{"compound": "melt-quenched amorphous InGaZnO4 (quench rate 270 K/ps)", "system": "H atom (neighbours Ga at 1.64 Å (which has 3 O), In at 2.22 Å (4 O), In at 2.38 Å (5 O); nearest O at 2.60 and 2.63 Å) at an O vacancy holding two H (charge 0; as two H on metals; the missing O was bonded to 2 In, 1 Ga and 1 Zn; nearest metals Ga at 1.8 Å, In at 2.2 Å, In at 2.3 Å, Zn at 2.3 Å and In at 3.6 Å)", "method": "r2SCAN", "remark": "such values missed their lab check, which had only other elements; a learned potential made the glass", "²H NMR quadrupolar coupling parameter C_Q [MHz]": 0.056, "ηQ": 0.21}
{"compound": "non-crystalline Ga-Zn oxide of metal composition Ga:Zn = 5:1", "system": "H atom (neighbours Ga at 1.61 Å (which has 3 O), Ga at 1.76 Å (3 O); nearest O at 2.40 and 2.65 Å) at an O vacancy holding two H (charge 0; as two H on metals; the missing O was bonded to 3 Ga; nearest metals Ga at 1.6 Å, Ga at 2.0 Å, Ga at 2.1 Å, Ga at 3.5 Å and Ga at 3.5 Å)", "method": "HSE06 on r2SCAN geometries", "remark": "such values missed their lab check, which had only other elements; a learned potential made the glass", "²H NMR quadrupolar coupling parameter C_Q [MHz]": 0.093, "ηQ": 0.17}
{"compound": "amorphous In-Ga-Zn oxide (In:Ga:Zn = 5:1:3)", "system": "H atom (of a hydroxyl; nearest O at 0.992 and 1.65 Å; its O has In at 2.13 Å (which has 6 O), In at 2.15 Å (4 O), In at 2.31 Å (5 O)) at interstitial H (charge -1; as a hydroxyl; nearest metals Ga at 2.4 Å, In at 2.4 Å, In at 2.7 Å, Ga at 2.9 Å and In at 2.9 Å)", "method": "r2SCAN", "remark": "such values missed their lab check, which had only other elements; a learned potential made the glass; the structure isn't a minimum in HSE06; metals trap two of the electrons, and in HSE06 such forms are almost never as stable as charge +1; includes a lasting rearrangement of the glass", "²H NMR quadrupolar coupling parameter C_Q [MHz]": 0.208, "ηQ": 0.10}
{"compound": "non-crystalline Ga-Zn oxide of metal composition Ga:Zn = 2:1", "system": "H atom (neighbours Zn at 1.75 Å (which has 3 O), Ga at 1.76 Å (3 O); nearest O at 2.45 and 2.50 Å) at an O vacancy holding one H (charge -1; as H on metal; the missing O was bonded to 2 Ga and 2 Zn; nearest metals Ga at 1.1 Å, Ga at 1.7 Å, Zn at 2.5 Å, Ga at 3.2 Å and Zn at 3.4 Å)", "method": "LAK on r2SCAN geometries", "remark": "such values missed their lab check, which had only other elements; a learned potential made the glass; metals trap two of the electrons, and in HSE06 such forms are almost never as stable as charge +1; includes a lasting rearrangement of the glass", "²H NMR quadrupolar coupling parameter C_Q [MHz]": 0.051, "ηQ": 0.58}
{"compound": "amorphous In-Ga oxide (In:Ga = 1:1)", "system": "H atom (neighbours In at 1.78 Å (which has 4 O); nearest O at 2.69 and 2.78 Å) at an O vacancy holding two H (charge 0; as two H on metals; the missing O was bonded to 2 In and 1 Ga; nearest metals Ga at 1.9 Å, In at 2.1 Å, In at 2.2 Å, Ga at 3.6 Å and In at 3.7 Å)", "method": "HSE06 on r2SCAN geometries", "remark": "such values missed their lab check, which had only other elements; a learned potential made the glass", "²H NMR quadrupolar coupling parameter C_Q [MHz]": 0.051, "ηQ": 0.04}
{"compound": "amorphous 2:1:2 indium-gallium-zinc oxide", "system": "H atom (of a hydroxyl; nearest O at 1.001 and 1.61 Å; its O has Zn at 1.94 Å (which has 4 O), Ga at 2.14 Å (5 O), In at 2.25 Å (4 O)) at interstitial H (charge -1; as a hydroxyl; nearest metals Zn at 2.4 Å, Ga at 2.5 Å, Ga at 2.6 Å, In at 2.8 Å and Ga at 2.8 Å)", "method": "LAK on r2SCAN geometries", "remark": "such values missed their lab check, which had only other elements; a learned potential made the glass; the structure isn't a minimum in HSE06; it may ionize in a larger cell; metals trap two of the electrons, and in HSE06 such forms are almost never as stable as charge +1; includes a lasting rearrangement of the glass", "²H NMR quadrupolar coupling parameter C_Q [MHz]": 0.183, "ηQ": 0.05}
{"compound": "amorphous 2:1:1 indium-gallium-zinc oxide", "system": "H atom (neighbours In at 1.88 Å (which has 5 O), In at 2.07 Å (4 O), Zn at 2.20 Å (3 O); nearest O at 2.42 and 2.49 Å) at an O vacancy holding two H (charge 0; as two H on metals; the missing O was bonded to 2 In and 2 Zn; nearest metals Zn at 2.0 Å, In at 2.1 Å, In at 2.2 Å, Zn at 2.5 Å and Zn at 3.4 Å)", "method": "HSE06 on r2SCAN geometries", "remark": "such values missed their lab check, which had only other elements; a learned potential made the glass", "²H NMR quadrupolar coupling parameter C_Q [MHz]": 0.051, "ηQ": 0.20}
{"compound": "In2O3 in the amorphous state", "system": "H atom (of a hydroxyl; nearest O at 0.995 and 1.71 Å; its O has In at 2.20 Å (which has 5 O), In at 2.21 Å (5 O), In at 2.62 Å (6 O)) at interstitial H (charge +1; as a hydroxyl; nearest metals In at 2.6 Å, In at 2.7 Å, In at 2.8 Å, In at 2.9 Å and In at 3.1 Å)", "method": "r2SCAN", "remark": "such values missed their lab check, which had only other elements; a learned potential made the glass", "²H NMR quadrupolar coupling parameter C_Q [MHz]": 0.207, "ηQ": 0.07}